[r2SCAN+rVV10] rhombohedral SrBi2O4 in R-3m, rhombohedral: volume = 19.1 A^3/atom
[PBEsol] Al2PAs in R3m, +1.5% biaxial strain in the (0001) plane: volume = 22.1 A^3/atom